| Formula | Space group | Functional | Result |
|---|---|---|---|
| orthorhombic HfZrIn2 | Cmmm | r2SCAN | mean atoms-in-molecules (AIM) basin volume for Hf 18.9 Å^3; mean atoms-in-molecules (AIM) basin volume for Zr 18.1 Å^3; mean atoms-in-molecules (AIM) basin volume for In 24.8 Å^3 |
| tetragonal Y2ZrInC | P4/mmm | r2SCAN | ε″ (interband, 3 eV) 14; ε″ (interband, 5 eV) 7.0 |
| tetragonal Cs2HgPdF6 | I4/mmm | r2SCAN | mean atoms-in-molecules (AIM) basin volume for Cs 34.3 Å^3; mean atoms-in-molecules (AIM) basin volume for Hg 18.6 Å^3; mean atoms-in-molecules (AIM) basin volume for Pd 16.4 Å^3; mean atoms-in-molecules (AIM) basin volume for F 15.0 Å^3 |
| triclinic CuV6O15 | P1 | r²SCAN+U | mean atoms-in-molecules (AIM) basin volume for Cu 13.1 Å^3; mean atoms-in-molecules (AIM) basin volume for V 6.8 Å^3; mean atoms-in-molecules (AIM) basin volume for O 13.9 Å^3 |
| ScMg2Co9 | R-3m | r2SCAN | per-atom electron population of the occupied Sc(3d) states 1.9; mean energy of the filled scandium 3d states measured from the Fermi level -2.43 eV; per-atom electron population of the occupied Co(3d) states 7.8; mean energy of the filled cobalt 3d states measured from the Fermi level -2.79 eV |
| orthorhombic Y4AlGe8 | Pmm2 | r2SCAN | reflectance at 450 nm 52 %; reflectance at 550 nm 58 %; reflectance at 633 nm 62 %; reflectance at 650 nm 63 % |
| monoclinic Rb3NaPbO4 | P21/c | r2SCAN | energy separation between the two highest valence bands 0.00 eV |
| triclinic K2Sb2Te3Se | P1 | r²SCAN+rVV10 | average K Bader charge 0.80 e; average Sb Bader charge 0.67 e; average Te Bader charge -0.69 e; average Se Bader charge -0.88 e |